triclinic Ba2CBi in P1 was studied in r2SCAN+rVV10, where its formation energy equals -0.77 eV/atom.